Calculated properties

Crystal & Symmetry & Method & Result \\
\hline
trigonal La$_{3}$In$_{2}$Ga & P$\bar{3}$m1 & r2SCAN & elastic constant (C11) 94.2 GPa; elastic constant (C12) 37.2 GPa; elastic constant (C13) 26.0 GPa; elastic constant (C33) 107 GPa; elastic constant (C44) 21.5 GPa; elastic constant (C14) 13.8 GPa \\
orthorhombic NbPS & Immm & r2SCAN & elastic constant (C11) 195 GPa; elastic constant (C12) 86.8 GPa; elastic constant (C13) 114 GPa; elastic constant (C22) 334 GPa; elastic constant (C23) 80.5 GPa; elastic constant (C33) 279 GPa \\
La3AgN3 & P4/mmm & r2SCAN & elastic constant (C11) 191 GPa; elastic constant (C12) 82.1 GPa; elastic constant (C13) 66.6 GPa; elastic constant (C33) 239 GPa; elastic constant (C44) 53.0 GPa; elastic constant (C66) 69.4 GPa \\
monoclinic TaNb$_{2}$S$_{6}$ & C2/m & r²SCAN+rVV10 & elastic constant (C44) 40.7 GPa; elastic constant (C55) 46.5 GPa; elastic constant (C66) 30.5 GPa; elastic constant (C15) 19.8 GPa; elastic constant (C25) 9.5 GPa; elastic constant (C35) 36.1 GPa \\
monoclinic Y$_{6}$As$_{3}$P$_{2}$Te & C2/m & r2SCAN & elastic constant (C46) -8.8 GPa \\
tetragonal YScZn & P4/nmm & r2SCAN & elastic constant (C11) 95.0 GPa; elastic constant (C12) 32.2 GPa; elastic constant (C13) 48.6 GPa; elastic constant (C33) 98.2 GPa; elastic constant (C44) 27.3 GPa; elastic constant (C66) 50.6 GPa \\
monoclinic Ba$_{2}$In$_{2}$O$_{5}$ & C2/m & r2SCAN & elastic constant (C11) 142 GPa; elastic constant (C12) 73.1 GPa; elastic constant (C13) 36.0 GPa; elastic constant (C22) 185 GPa; elastic constant (C23) 86.0 GPa; elastic constant (C33) 104 GPa \\
monoclinic TiNb$_{5}$C$_{6}$ & C2/m & r2SCAN & elastic constant (C44) 235 GPa; elastic constant (C55) 238 GPa; elastic constant (C66) 207 GPa; elastic constant (C15) -37.2 GPa; elastic constant (C25) 35.2 GPa; elastic constant (C35) 1.2 GPa \\
monoclinic Ti$_{2}$Mo & C2/m & r2SCAN & elastic constant (C11) 261 GPa; elastic constant (C12) 111 GPa; elastic constant (C13) 93.2 GPa; elastic constant (C22) 228 GPa; elastic constant (C23) 115 GPa; elastic constant (C33) 229 GPa \\
orthorhombic Nd$_{2}$AuP$_{3}$ & Pnma & r2SCAN & elastic constant (C11) 139 GPa; elastic constant (C12) 55.5 GPa; elastic constant (C13) 69.5 GPa; elastic constant (C22) 153 GPa; elastic constant (C23) 40.7 GPa; elastic constant (C33) 103 GPa \\
triclinic FeCo$_{4}$Ni$_{7}$ & P$\bar{1}$ & r2SCAN & elastic constant (C45) 1.0 GPa; elastic constant (C46) 43.2 GPa; elastic constant (C56) -2.6 GPa \\
orthorhombic Ca$_{2}$GaN & Cmcm & r2SCAN & elastic constant (C44) 40.1 GPa; elastic constant (C55) 30.9 GPa; elastic constant (C66) 29.6 GPa \\
trigonal BaCa$_{2}$O$_{3}$ & P$\bar{3}$m1 & r2SCAN & elastic constant (C11) 167 GPa; elastic constant (C12) 59.5 GPa; elastic constant (C13) 59.0 GPa; elastic constant (C33) 191 GPa; elastic constant (C44) 61.5 GPa; elastic constant (C14) 2.3 GPa \\
monoclinic Sr$_{2}$MgF$_{6}$ & P2$_{1}$/c & r2SCAN & elastic constant (C11) 48.5 GPa; elastic constant (C12) 35.4 GPa; elastic constant (C13) 23.5 GPa; elastic constant (C22) 94.7 GPa; elastic constant (C23) 45.5 GPa; elastic constant (C33) 76.7 GPa \\
hexagonal LaPt$_{3}$AuB & P6/mmm & r2SCAN & elastic constant (C11) 274 GPa; elastic constant (C12) 121 GPa; elastic constant (C13) 114 GPa; elastic constant (C33) 286 GPa; elastic constant (C44) 31.4 GPa \\
Zr2MnIr4Si3 & P-4m2 & r2SCAN & elastic constant (C11) 299 GPa; elastic constant (C12) 164 GPa; elastic constant (C13) 180 GPa; elastic constant (C33) 287 GPa; elastic constant (C44) 54.6 GPa; elastic constant (C66) 106 GPa \\
monoclinic CH$_{5}$ClNO$_{3}$PZn & P2$_{1}$/c & r²SCAN+rVV10 & elastic constant (C46) -0.5 GPa \\
ScAl2B28 & P1 & r2SCAN & elastic constant (C24) -40.4 GPa; elastic constant (C25) -11.1 GPa; elastic constant (C26) 18.6 GPa; elastic constant (C34) -21.3 GPa; elastic constant (C35) 24.5 GPa; elastic constant (C36) 2.6 GPa \\
CuPdS2 & Pmna & r2SCAN & elastic constant (C11) 222 GPa; elastic constant (C12) 81.0 GPa; elastic constant (C13) 86.5 GPa; elastic constant (C22) 89.4 GPa; elastic constant (C23) 85.7 GPa; elastic constant (C33) 104 GPa \\
monoclinic C$_{10}$H$_{8}$MnO$_{6}$ & C2/c & r²SCAN+rVV10 & elastic constant (C44) 6.5 GPa; elastic constant (C55) 11.9 GPa; elastic constant (C66) 7.3 GPa; elastic constant (C15) 4.0 GPa; elastic constant (C25) -4.9 GPa; elastic constant (C35) 0.7 GPa \\
SrCaPb & Pnma & r2SCAN & elastic constant (C11) 50.1 GPa; elastic constant (C12) 17.0 GPa; elastic constant (C13) 14.4 GPa; elastic constant (C22) 59.0 GPa; elastic constant (C23) 24.8 GPa; elastic constant (C33) 52.1 GPa \\
alpha-PbO2-type SnO$_{2}$ & - & r2SCAN & elastic constant (C11) 274 GPa; elastic constant (C12) 165 GPa; elastic constant (C13) 162 GPa; elastic constant (C22) 297 GPa; elastic constant (C23) 120 GPa; elastic constant (C33) 339 GPa \\
monoclinic Y$_{4}$GeBiSe$_{2}$ & P2/m & r²SCAN+rVV10 & elastic constant (C44) 58.8 GPa; elastic constant (C55) 56.6 GPa; elastic constant (C66) 48.6 GPa; elastic constant (C15) -17.9 GPa; elastic constant (C25) 16.4 GPa; elastic constant (C35) 2.5 GPa \\
monoclinic Mg$_{6}$Pt$_{5}$Cu & P2/m & r2SCAN & elastic constant (C11) 221 GPa; elastic constant (C12) 89.4 GPa; elastic constant (C13) 60.2 GPa; elastic constant (C22) 214 GPa; elastic constant (C23) 80.6 GPa; elastic constant (C33) 223 GPa \\